Computed values

Q: What does DFT (PBE) give for Al6As5P (space group Cm)?
A: The density is 3.410 g/cm^3, the mean nearest-neighbour distance is 2.441 Å, the lattice parameter a is 6.969 Å, the unit cell dimension b is 12.07 Å, the cell parameter along the c axis is 6.968 Å and the conventional unit cell angle β is 109.5 °.

Q: What does DFT (r2SCAN) give for Pd$_{4}$Ni$_{2}$Sn$_{2}$Ge (space group Pm)?
A: The density is 10.07 g/cm^3, the mean nearest-neighbour distance is 2.479 Å, the lattice parameter a is 6.274 Å, the unit cell dimension b is 3.869 Å, the cell parameter along the c axis is 6.406 Å and the conventional unit cell angle β is 115.3 °.

Task: estimate the DFT (PBE) result for ZrSiO$_{4}$ (space group P2).
Answer: density 2.708 g/cm^3, mean nearest-neighbour distance 1.727 Å, lattice parameter a 6.125 Å, unit cell dimension b 5.632 Å, cell parameter along the c axis 9.775 Å and conventional unit cell angle β 90.50 °
Experiment gives ZrSiO4 (phase not stated) a density of 4.7 g/cm³.

Q: What does DFT (PBEsol) give for CoIrNi$_{2}$Si$_{8}$ (space group R-3m)?
A: The density is 6.116 g/cm^3, the mean nearest-neighbour distance is 2.319 Å, the lattice parameter a is 3.841 Å, the cell parameter along the c axis is 37.82 Å, the mean Co–neighbor distance (8 nearest neighbors) is 2.312 Å and the mean Ir–neighbor distance (8 nearest neighbors) is 2.424 Å.

Task: estimate the DFT (PBE) result for Ni$_{6}$Al$_{2}$In$_{7}$ (space group R3).
Answer: density 7.717 g/cm^3, mean nearest-neighbour distance 2.563 Å, lattice parameter a 7.590 Å, cell parameter along the c axis 15.65 Å, mean In–neighbor distance (6 nearest neighbors) 2.710 Å and mean Al–neighbor distance (6 nearest neighbors) 2.692 Å

Q: What does DFT (PBEsol) give for CdHgZr$_{2}$S$_{6}$ (space group R32)?
A: The density is 5.178 g/cm^3, the mean nearest-neighbour distance is 2.486 Å, the lattice parameter a is 6.607 Å, the cell parameter along the c axis is 17.50 Å, the mean Hg–neighbor distance (3 nearest neighbors) is 2.476 Å and the mean Cd–neighbor distance (3 nearest neighbors) is 2.473 Å.

Q: What does DFT (PBE) give for Ge2BiSbTe4Se (space group Cm)?
A: The density is 6.092 g/cm^3, the mean nearest-neighbour distance is 2.810 Å, the lattice parameter a is 13.85 Å, the unit cell dimension b is 6.043 Å, the cell parameter along the c axis is 9.780 Å and the conventional unit cell angle β is 134.8 °.

Task: estimate the DFT (PBEsol) result for CdSiO$_{3}$ (space group C2/m).
Answer: density 6.317 g/cm^3, mean nearest-neighbour distance 1.852 Å, lattice parameter a 11.61 Å, unit cell dimension b 2.850 Å, cell parameter along the c axis 6.015 Å and conventional unit cell angle β 95.37 °
As measured, CdSiO3 (rhombic) has a density of 4.93 g/cm³.

Task: estimate the DFT (PBEsol) result for InGaAl2AsSb3 (space group Pm).
Answer: density 4.924 g/cm^3, mean nearest-neighbour distance 2.589 Å, lattice parameter a 7.083 Å, unit cell dimension b 4.314 Å, cell parameter along the c axis 7.491 Å and conventional unit cell angle β 90.01 °

Q: What does DFT (PBEsol) give for SnSi3 (space group P-4m2)?
A: The density is 4.644 g/cm^3, the mean nearest-neighbour distance is 2.611 Å, the lattice parameter a is 5.074 Å, the cell parameter along the c axis is 2.819 Å, the mean Sn–neighbor distance (6 nearest neighbors) is 2.745 Å and the mean Si–neighbor distance (6 nearest neighbors) is 2.688 Å.

Task: estimate the DFT (r2SCAN) result for SnGeSi$_{2}$O$_{8}$ (space group Immm).
Answer: density 5.627 g/cm^3, mean nearest-neighbour distance 1.821 Å, lattice parameter a 5.736 Å, unit cell dimension b 6.135 Å, cell parameter along the c axis 6.298 Å and mean Ge–neighbor distance (6 nearest neighbors) 1.908 Å

Q: What does DFT (PBEsol) give for NaLiCO$_{3}$ (space group C2/m)?
A: The density is 2.312 g/cm^3, the mean nearest-neighbour distance is 1.584 Å, the lattice parameter a is 8.424 Å, the unit cell dimension b is 5.446 Å, the conventional unit cell angle β is 107.8 ° and the mean Na–neighbor distance (6 nearest neighbors) is 2.334 Å.

Task: estimate the DFT (PBE) result for GeC$_{3}$ (space group P-4m2).
Answer: density 5.154 g/cm^3, mean nearest-neighbour distance 1.730 Å, mean Ge–neighbor distance (4 nearest neighbors) 1.923 Å and mean C–neighbor distance (4 nearest neighbors) 1.751 Å

Task: estimate the DFT (PBEsol) result for Mg$_{4}$AlIn$_{3}$ (space group R-3m).
Answer: density 4.408 g/cm^3, mean nearest-neighbour distance 3.048 Å, lattice parameter a 6.520 Å, cell parameter along the c axis 14.38 Å, mean Al–neighbor distance (12 nearest neighbors) 3.154 Å and mean In–neighbor distance (12 nearest neighbors) 3.154 Å

Task: estimate the DFT-LDA result for NaLiTaVO6 (space group R3).
Answer: density 5.803 g/cm^3, mean nearest-neighbour distance 1.879 Å, lattice parameter a 5.153 Å, cell parameter along the c axis 13.36 Å, mean Li–neighbor distance (3 nearest neighbors) 2.077 Å and mean Na–neighbor distance (3 nearest neighbors) 2.237 Å

Task: estimate the DFT (PBE) result for BaPbTi$_{2}$O$_{6}$ (space group I4mm).
Answer: density 6.258 g/cm^3, mean nearest-neighbour distance 2.025 Å, lattice parameter a 5.501 Å, cell parameter along the c axis 9.406 Å, mean Pb–neighbor distance (4 nearest neighbors) 2.467 Å and mean Ba–neighbor distance (4 nearest neighbors) 2.773 Å